{"compound": "OH-terminated amorphous HfO₂ (6.7 OH nm⁻²)", "system": "HfCl4 adsorbed on a full inhibitor layer of p-toluidine (bound by toluidine + OH* → C7H8N* + H2O; 4.2 per nm²), 1.19 nm² cell", "method": "HSE06-D3(BJ)//r²SCAN+rVV10", "remark": "not checked against measurements; one patch of a glass that a learned potential made", "molecular E_ads, negative for exothermic adsorption [eV]": -0.50}
{"compound": "bare (0001) face of ruthenium", "system": "reaction RuO4 → RuO4* (between the inhibitors) at a full inhibitor layer of butanoic acid (bound by nPrCOOH → C4H7O2* + ½ H2; 6.3 per nm²), less one molecule per cell,, 1.57 nm² cell", "method": "rev-vdW-DF2//r²SCAN+rVV10", "remark": "not checked against measurements; its electronic state is in doubt; the inhibitors move aside, over an unknown barrier", "reaction energy to the adsorbed products, relative to the separated reactants [eV]": -3.95}
{"compound": "bare (110) face of tungsten", "system": "reaction MoO2(acac)2 → MoO(acac)2* + O* (MoO2(acac)2 = bis(acetylacetonato)dioxomolybdenum) at a full inhibitor layer of aniline (bound by aniline → C6H6N* + ½ H2; 2.7 per nm²), 1.48 nm² cell", "method": "rev-vdW-DF2//r²SCAN+rVV10", "remark": "not checked against measurements", "reaction energy to the adsorbed products, relative to the separated reactants [eV]": -2.22}
{"compound": "pristine TiN(100)", "system": "reaction [C6H6N]* + Mo(CO)6 → [C6H6N]Mo(CO)5* + CO at a full inhibitor layer of aniline (bound by aniline → C6H6N* + ½ H2; 4.5 per nm²), 1.78 nm² cell, gas at 10 Pa", "method": "transition-state theory on rev-vdW-DF2//r²SCAN+rVV10", "remark": "not checked against measurements; from a constrained structure, not a true saddle; the final products' energy is unknown; with estimated vibrations", "log10 of the net rate per site in s⁻¹ at 150 °C, ignoring competing reactions": -64.3, "log10 of the net rate per site in s⁻¹ at 250 °C, ignoring competing reactions": -52.4, "log10 of the net rate per site in s⁻¹ at 350 °C, ignoring competing reactions": -44.2}